1. Be4AsTe2I in I-4, tetragonal: r2SCAN+rVV10 formation energy from the elements -0.36 eV/atom
2. FeLiP in P4/nmm, tetragonal: DFT-r2SCAN formation energy from the elements -0.60 eV/atom
3. Cu3Mn4As4 in P-42m, tetragonal: DFT-r2SCAN formation energy from the elements -0.30 eV/atom
4. Ru2NiCsAs3 in Immm, orthorhombic: r2SCAN+rVV10 formation energy from the elements -0.44 eV/atom
5. ZnSnF4 in P-1: DFT-r2SCAN formation energy from the elements -2.48 eV/atom
6. KNa2VO4 in I-42m: DFT-r2SCAN formation energy from the elements -2.36 eV/atom
7. LiBe4AlN4 in P-3m1: DFT-r2SCAN formation energy from the elements -1.19 eV/atom
8. Al4Cu7Zr2Y2 in Cmm2, orthorhombic: DFT-r2SCAN formation energy from the elements -0.37 eV/atom
9. BiKF4 in P4/mmm, tetragonal: DFT-r2SCAN formation energy from the elements -2.77 eV/atom
10. Cs2Ba2Mg3C6O18 in R-3, rhombohedral: DFT-r2SCAN formation energy from the elements -2.20 eV/atom
11. InSeO5H in Cc, monoclinic: DFT-r2SCAN formation energy from the elements -1.14 eV/atom
12. Ni2La2Si in I4/mmm, tetragonal: DFT-r2SCAN formation energy from the elements -0.21 eV/atom
13. MgLuCsSe3 in Cmcm, orthorhombic: r2SCAN+rVV10 formation energy from the elements -1.79 eV/atom
14. GeOF2 in Cmcm, orthorhombic: r2SCAN+rVV10 formation energy from the elements -2.30 eV/atom
15. Th3AcN5 in R3m, rhombohedral: DFT-r2SCAN formation energy from the elements -1.72 eV/atom
16. RuLa in Pm-3m, cubic: DFT-PBE formation energy from the elements -0.02 eV/atom
17. SnNiLu in Pnma, orthorhombic: DFT-r2SCAN formation energy from the elements -0.66 eV/atom
18. MgIn2Se4 in R3m: HSE06+D3 formation energy from the elements -0.79 eV/atom
19. Ir12Lu11Sr in P4/mmm, tetragonal: DFT-r2SCAN formation energy from the elements -0.92 eV/atom
20. PtSeS in P3m1, trigonal: r2SCAN+D4 formation energy from the elements -0.44 eV/atom
21. BiI2O6Cl in P-1, triclinic: vdW-DF3-opt2 formation energy from the elements -0.58 eV/atom
22. AuPtZr in Pnma, orthorhombic: DFT-r2SCAN formation energy from the elements -0.96 eV/atom
23. NpRaN2 in R-3m, rhombohedral: DFT-r2SCAN formation energy from the elements -1.08 eV/atom
24. GaCo2ThGe in P4/nmm, tetragonal: DFT-r2SCAN formation energy from the elements -0.46 eV/atom